formula	space group	method	remark	result
CrFe₂Pt intermetallic	I4/mmm, no. 139	r²SCAN	-	ε_2 at 3 eV excluding the intraband (Drude) term 25; ε_2 at 5 eV excluding the intraband (Drude) term 7.3
calcium zirconium niobium nitride Ca₄ZrNb₃N₈	R3̄m, no. 166	r²SCAN	-	first-neighbor distance r(Nb–N) 2.18 Å; first-neighbor distance r(Zr–N) 2.23 Å; first-neighbor distance r(Ca–N) 2.41 Å
C₁₆H₁₆O₁₄U	P1̄, no. 2	r²SCAN+rVV10	-	theoretical direct band gap with SOC 1.51 eV
PtY₆As₂Te₃	C2/m, no. 12	r²SCAN+rVV10	-	Bader volume averaged over Y sites 16.2 Å^3; Bader volume averaged over Pt sites 36.5 Å^3; Bader volume averaged over As sites 33.9 Å^3; Bader volume averaged over Te sites 40.2 Å^3
HoLaH₂I₄	P6̄m2, no. 187	HSE	4f levels left out	theoretical smallest direct band-gap energy E_g,dir 3.64 eV; theoretical band gap including spin-orbit coupling 3.43 eV; theoretical direct band gap with SOC 3.53 eV
AgC₂O₂	P2₁/c, no. 14	r²SCAN+rVV10	-	bulk elastic modulus 43 GPa
Ce2PmHoN4	P2/m	r²SCAN	-	formation energy from the elements -1.8 eV atom⁻¹
C2H4N4O3S	P21/c	r²SCAN+rVV10 shifted to the HSE06 gap	-	photon energy hν at the 1 per micron onset of direct absorption 4.78 eV; theoretical absorption onset energy minus bandgap 0.41 eV; photon energy hν at the 10 per micron onset of direct absorption 5.27 eV; direct-transition absorption coefficient α(589 nm) 0.00 per μm; theoretical maximum power conversion efficiency of a 0.5 μm thick solar cell from direct absorption 0.0 %
Sc5Se8	C2/m	r²SCAN+rVV10	-	elastic tensor component C46 -3.4 GPa
NpH₂Cl₈	C2/m, no. 12	r²SCAN+rVV10	-	energy above the hull (EAH) 22 meV per atom; energy of cohesion 3.08 eV atom⁻¹; ρ_calc 3.14 g/cm3; DFT+SOC formation energy -1.269 eV atom⁻¹
thallium calcium mercury fluoride Tl₃Ca₂HgF₉	P3̄m1, no. 164	r²SCAN	-	average QTAIM charge of Tl 0.88 e; average QTAIM charge of Ca 1.66 e; average QTAIM charge of Hg 1.32 e; average QTAIM charge of F -0.81 e
Ba₂Au₃Sn intermetallic	Pmm2, no. 25	r²SCAN	-	worst-axis ρ_0λ 38.8 ×10⁻¹⁶ Ω m²
Pt₂PdGa intermetallic	Fmmm, no. 69	r²SCAN	-	EFG tensor eigenvalue V_zz for Pd 4.86 ×10²¹ V/m²; Pd-site field-gradient asymmetry parameter 0.83; absolute value of the nuclear quadrupole coupling constant of palladium 77.5 MHz; highest-frequency Pd NQR line 21.1 MHz; EFG tensor eigenvalue V_zz for Ga -4.00 ×10²¹ V/m²; Ga-site field-gradient asymmetry parameter 0.45
MgCo2Al3	P4/mmm	r²SCAN	-	lightness (L*) 79; a* coordinate in CIELAB color space 3; CIELAB b* 3; CIELAB chroma C* 5
Li4Ga3Si3O12Cl	P-43n	r²SCAN	-	average QTAIM charge of Li 0.91 e; average QTAIM charge of Ga 1.98 e; average QTAIM charge of Si 3.32 e; average QTAIM charge of O -1.55 e; average QTAIM charge of Cl -0.90 e
calcium zinc oxide Ca₄ZnO₅	I4, no. 79	r²SCAN shifted to the HSE06 gap	-	refractive index perpendicular to the c axis at 589 nm 1.92; n_c(589 nm) 1.91
magnesium manganese bromide MgMn₃Br₈	R3̄m, no. 166	r²SCAN+U+rVV10	-	m_e* (DOS) 4.0 mₑ; conduction band effective density of states N_c at 300 K 2e+20 cm⁻³; separation between the lowest conduction band and the next one of the same spin 0.01 eV; m_h* 3.0 mₑ; DOS effective mass m*_DOS (holes) 6.6 mₑ; effective DOS N_v (T = 300 K) 4.3e+20 cm⁻³
RhPd₃ intermetallic	Pm3̄m, no. 221	r²SCAN	-	Bader volume averaged over Rh sites 14.9 Å^3; Bader volume averaged over Pd sites 14.7 Å^3
K₂Si₄O₉	P6₃/m, no. 176	r²SCAN	-	elastic tensor component C11 182 GPa; elastic tensor component C12 29.7 GPa; elastic tensor component C13 58.1 GPa; elastic tensor component C33 285 GPa; elastic tensor component C44 46.6 GPa
Ac2Au4ZnSi3	P-4m2	r²SCAN	-	N_6d(E_F) of Ac in states/(eV·Ac atom) 0.62; N_5f(E_F) of Ac in states/(eV·Ac atom) 0.12; N_5d(E_F) of Au in states/(eV·Au atom) 0.098; N_3d(E_F) of Zn in states/(eV·Zn atom) 0.008; N_3p(E_F) of Si in states/(eV·Si atom) 0.32
titanium zinc carbide Ti₂ZnC	R3̄m, no. 166	r²SCAN	-	D(E_F) 0.54 per eV per atom
sodium protactinium bromide NaPaBr₆	C2/m, no. 12	r²SCAN+rVV10	-	EFG tensor eigenvalue V_zz for Na 0.43 ×10²¹ V/m²; Na-site field-gradient asymmetry parameter 0.73; absolute value of the nuclear quadrupole coupling constant of sodium 1.09 MHz; highest-frequency Na NQR line 0.593 MHz; EFG tensor eigenvalue V_zz for Pa 1.82 ×10²¹ V/m²; Pa-site field-gradient asymmetry parameter 0.95
terbium antimonide Tb₄Sb₃	I4̄3d, no. 220	r²SCAN+rVV10	-	electronic density of states N(E_F) with SO coupling 0.95 per eV per atom
cesium nickel fluoride Cs₃NiF₇	P4/mbm, no. 127	r²SCAN+U	-	splitting of the top two valence bands 0.00 eV
Rb2TaNiSe4	Fddd	r²SCAN+rVV10	-	absolute value of the nuclear quadrupole coupling constant of nickel 66.2 MHz; highest-frequency Ni NQR line 33.2 MHz; EFG tensor eigenvalue V_zz for Ta -18.8 ×10²¹ V/m²; Ta-site field-gradient asymmetry parameter 0.54; absolute value of the nuclear quadrupole coupling constant of tantalum 1443 MHz; highest-frequency Ta NQR line 300 MHz
thallium manganese vanadium bromide TlMnVBr₆	C2, no. 5	r²SCAN+U+rVV10	-	[101]-direction electron mass 1.4 mₑ; electron m* at 2° relative to [101̄] 4.3 mₑ; electron mass parallel to the b-axis 6.6 mₑ
ZrPd₈Zn₂ intermetallic	C2/m, no. 12	r²SCAN	-	Bader volume averaged over Zr sites 12.3 Å^3; Bader volume averaged over Pd sites 16.4 Å^3; Bader volume averaged over Zn sites 11.5 Å^3
La₅ScAg₄ intermetallic	P4/mmm, no. 123	r²SCAN	-	mean atomic volume 28 Å3/atom
K4Co3F12	C2/m	r²SCAN+U	-	theoretical smallest direct band-gap energy E_g,dir 2.33 eV
Hf₃Pd₂Zn₄ intermetallic	C2/m, no. 12	r²SCAN	-	5d orbital population per Hf atom (occupied states) 3.4; band center ε_5d − E_F of occupied Hf states -2.31 eV; 4d orbital population per Pd atom (occupied states) 9.3; band center ε_4d − E_F of occupied Pd states -3.69 eV; 3d orbital population per Zn atom (occupied states) 9.9; band center ε_3d − E_F of occupied Zn states -7.52 eV
Ca₅Sn₂ intermetallic	Ibam, no. 72	r²SCAN	-	Bader volume averaged over Ca sites 19.9 Å^3; Bader volume averaged over Sn sites 62.7 Å^3
UNSe	P4/nmm, no. 129	r²SCAN	-	net spin moment 0.3 μB/atom